Computed values

- polar Pca2₁ phase of HfO₂ with 18.8 cat.% Ga and compensating vacancies on 4.69% of O sites, 0 GPa, Hf₂₆Ga₆O₆₁ quasirandom supercell, single configuration, single domain, 1-axis on the long axis, 3-axis on the polarization vector as defined from cubic fluorite: r2SCAN+rVV10 (remark: not checked against measurements) C44 79 GPa, C55 58 GPa, C66 99 GPa
- polar Pca2₁ phase of ZrO₂ with 12.5 cat.% Er and compensating vacancies on 3.12% of O sites, 0 GPa, Zr₂₈Er₄O₆₂ quasirandom supercell, single configuration, single domain, 1-axis on the long axis, 3-axis on the polarization vector as defined from cubic fluorite: LDA (remark: not checked against measurements; a more distorted form of the stress-free polar phase is lower) C44 69 GPa, C55 70 GPa, C66 102 GPa
- Hf₀.₅Zr₀.₅O₂:Ge (Pca2₁, Ge on 6.25% of cation sites), 0 GPa, Hf₁₅Zr₁₅Ge₂O₆₄ quasirandom supercell, single configuration, single domain, 1-axis on the long axis, 3-axis on the polarization vector as defined from cubic fluorite: LDA (remark: not checked against measurements) C44 84 GPa, C55 80 GPa, C66 120 GPa
- polar orthorhombic (Pca21) HfO2 with La on 6.25% of the cation sites, Gd on 6.25% of the cation sites and compensating vacancies on 3.12% of the O sites, stress-free, one quasi-random Hf28La2Gd2O62 cell, single domain, axis 1 the long one and 3 along the polarization as counted from fluorite: LDA (remark: not checked against measurements) C44 63 GPa, C55 66 GPa, C66 88 GPa
- polar orthorhombic (Pca21) ZrO2 with Sc on 6.25% of the cation sites and V on 6.25% of the cation sites, stress-free, one quasi-random Zr28Sc2V2O64 cell, single domain, axis 1 the long one and 3 along the polarization as counted from fluorite: HSE06 (remark: not checked against measurements; the polar phase is strongly distorted) C44 71 GPa, C55 40 GPa, C66 77 GPa
- polar orthorhombic (Pca21) HfO2 with Ca on 3.12% of the cation sites and compensating vacancies on 1.56% of the O sites, (001) film at 0% biaxial strain, one quasi-random Hf31CaO63 cell, single domain, axis 1 the long one and 3 along the polarization as counted from fluorite: r2SCAN+rVV10 (remark: not checked against measurements) C44 93 GPa, C55 90 GPa, C66 128 GPa
- polar orthorhombic HfO₂ whose cation sites are 6.25% Y and 3.12% Ti, with 1.56% of the O sites vacant to compensate, 0 GPa, Hf₂₉Y₂TiO₆₃ quasirandom supercell, single configuration, single domain, 1-axis on the long axis, 3-axis on the polarization vector as defined from cubic fluorite: r²SCAN (remark: not checked against measurements) C44 86 GPa, C55 78 GPa, C66 120 GPa
- polar orthorhombic (Pca21) ZrO₂ with 6.25% Ce on the cation sites, the dopants filling adjacent cation planes in turn, normal to the b axis, mechanically free, Zr₃₀Ce₂O₆₄ cell, monodomain, long axis as 1, polarization as 3, sign of P taken from the fluorite reference: LDA (remark: not checked against measurements) C44 84 GPa, C55 89 GPa, C66 123 GPa
- N-doped Pca2₁ HfO₂ with N substituting on 3.12% of the anion sublattice and compensating O vacancies on 1.56% of O sites, 0% biaxially strained single-domain (111) film, Hf₃₂O₆₁N₂ cell, axes 1 and 3 along the long axis and the fluorite-referenced polarization, respectively: r²SCAN (remark: not checked against measurements) C44 92 GPa, C55 88 GPa, C66 126 GPa
- oxygen-deficient ferroelectric o-phase ZrO₂ (Pca2_1), uncompensated, O-site vacancy fraction 3.12%, 0% biaxially strained single-domain (111) film, Zr₃₂O₆₂ cell, axes 1 and 3 along the long axis and the fluorite-referenced polarization, respectively: r2SCAN+rVV10 (remark: not checked against measurements) C44 87 GPa, C55 91 GPa, C66 127 GPa
- polar orthorhombic ZrO₂ whose cation sites are 6.25% Gd and 6.25% Ga, with 3.12% of the O sites vacant to compensate, 0 GPa, Zr₂₈Gd₂Ga₂O₆₂ quasirandom supercell, single configuration, single domain, 1-axis on the long axis, 3-axis on the polarization vector as defined from cubic fluorite: HSE06 (remark: not checked against measurements) C44 68 GPa, C55 26 GPa, C66 82 GPa
- polar Pca2₁ phase of Hf₀.₅Zr₀.₅O₂ with 6.25 cat.% Y and F on 3.12% of anion sites, 0 GPa, Hf₁₅Zr₁₅Y₂O₆₂F₂ quasirandom supercell, single configuration, single domain, 1-axis on the long axis, 3-axis on the polarization vector as defined from cubic fluorite: HSE06 (remark: not checked against measurements) C44 91 GPa, C55 82 GPa, C66 121 GPa